{"formula": "regular C-O bond adjacent to the SiO2/4H-SiC(1-100) interface", "case": "0.4 Å into the amorphous SiO2 from interface 1, total charge 0, reaction: C-O + H2O → C-OH + H-O", "xc": "RPBE", "remark": "one path at one site in one model; may include a change elsewhere in the stack; the reactants have a lower arrangement; not checked against measurements", "E_TS − E_IS [eV]": 1.71}
{"formula": "O3≡Si• dangling bond near the SiO2/Si(110) interface", "case": "4.3 Å into the amorphous SiO2 from interface 2, total charge 0, reaction: Si-H + HCl → Si-Cl + H2", "xc": "HSE06 hybrid DFT", "remark": "one path at one site in one model; the reactants have a lower arrangement; not checked against measurements", "E_TS − E_IS [eV]": 1.04, "energy of reaction (final minus initial state) [eV]": -1.52}